Within r2SCAN meta-GGA, rhombohedral Fe3Ga2 in R-3m is found to have an imaginary dielectric function ε2 (interband only) at 3 eV of 11 and an imaginary dielectric function ε2 (interband only) at 5 eV of 7.9.
tetragonal K2OsO2(OH)4 in I4/mmm was studied in r2SCAN meta-GGA, where its electron band mass equals 3.00 m_e.
monoclinic Rb2YAcSe4 in P2/m was studied in r2SCAN+rVV10, where its electric field gradient (EFG) Vzz at yttrium nuclei equals 2.09 ×10²¹ V/m², its (Vxx − Vyy)/Vzz at the Y site equals 0.17, its electric field gradient (EFG) Vzz at actinium nuclei equals 12.8 ×10²¹ V/m² and its (Vxx − Vyy)/Vzz at the Ac site equals 0.69.
Within r2SCAN meta-GGA, hexagonal Zn3GaAl3 in P6_3/m is found to have a volume of 15.6 Å³ per atom.